Computed values

When the reaction Si-C + CH3OH → Si-OCH3 + H-C of one molecule with one Si-C bond in H-containing amorphous SiBCN (8 at.% H, simulated as Si₂₈B₂₄N₅₄C₈H₁₀) (single site selected for low E_TS, d(Si–C) = 1.82 Å, attacked Si bonded to 3 N + 1 C, leaving C to 1 B + 2 Si at θ = 106°, 133° from this bond) is calculated with r²SCAN+rVV10 (remark: the glass is a bond-switching model; other bonds change too; this glass's gap and easiest reactions may be those of defects; the attacked bond doesn't fully break; counted from a lower form of the glass), the ΔE_ZPE at the TS (vs. free gas + empty glass) is -0.08 eV and the zero-point energy correction to the reaction energy (relative to the free gas and the empty glass) is 0.03 eV.

When the reaction Si-O + HCl → Si-Cl + H-O of one molecule with one Si-O bond in H-containing amorphous SiOCN (11 at.% H, simulated as Si₄₀O₄₀N₁₈C₁₀H₁₄) (a single typical 1.6 Å bond between the attacked Si (bound to 4 O) and the leaving O (bound to 2 Si, bond angle 142°)) is calculated with r²SCAN+rVV10 (remark: the glass is a bond-switching model; the attacked bond doesn't fully break), the ΔE_ZPE at the TS (vs. free gas + empty glass) is 0.11 eV and the zero-point energy correction to the reaction energy (relative to the free gas and the empty glass) is 0.13 eV.

When the reaction Se-Se + H2O → Se-OH + H-Se of one molecule with one Se-Se bond in amorphous-phase As₂Se₃ (bond length 2.36 Å at one typical site, Se under attack bonded to 1 Se and 1 As, leaving Se to 1 Se and 1 As, inclined 108° to the bond) is calculated with r²SCAN+rVV10 (remark: a learned potential made the glass; the highest of 2 saddles), the ΔE_ZPE at the TS (vs. free gas + empty glass) is -0.08 eV.

When the ligand transfer Cl* + Hdmae → dmae* + HCl (dmae = 2-dimethylaminoethoxide), which hands dmae to a top Cu atom (originally bonded to 3 Cl) on CuCl(110) (1.60 nm² cell) is calculated with r²SCAN+rVV10 (remark: the saddle may be that of another motion; the whole slab distorted, so it may not be the real surface), the zero-point correction to the apparent activation barrier, measured from the separated reactants is -0.12 eV.

When the reaction Te-O + H2O → Te-OH + H-O of one molecule with one Te-O bond in amorphous-phase TeO₂ (for one 2.13 Å Te–O bond chosen for its low-energy transition state, attacked Te coordinated by 4 O, leaving O by 2 Te, Te–O–Te angle 112°) is calculated with r²SCAN+rVV10 (remark: a learned potential made the glass; a higher saddle may lie on the way), the ΔE_ZPE at the TS (vs. free gas + empty glass) is 0.00 eV.

When the reaction Si-H + NH3 → Si-NH2 + H2 of one molecule with one Si-H bond in Si-rich hydrogenated amorphous silicon nitride (a-SiN:H, 13 at.% H, Si₅₂N₅₆H₁₆ supercell) (attack at Si bearing 1 H and 3 N, leaving H attached to 1 Si, at one 1.48 Å bond selected for a low-energy TS) is calculated with r²SCAN+rVV10 (remark: the glass is a bond-switching model; other bonds change too; rough, as the saddle's unstable mode wasn't resolved; a higher saddle may lie on the way), the ΔE_ZPE at the TS (vs. free gas + empty glass) is 0.01 eV.

When the reaction Sn-O + H2O → Sn-OH + H-O of one molecule with one Sn-O bond in amorphous SnO2 (at one 1.97 Å bond picked for a low product, with the attacked Sn bonded to 5 O, and the leaving O to 2 Sn at an angle of 142° to the bond) is calculated with r²SCAN+rVV10 (remark: a learned potential made the glass; other bonds change too; the attacked bond doesn't fully break), the ΔE_ZPE at the TS (vs. free gas + empty glass) is 0.02 eV and the zero-point energy correction to the reaction energy (relative to the free gas and the empty glass) is 0.13 eV.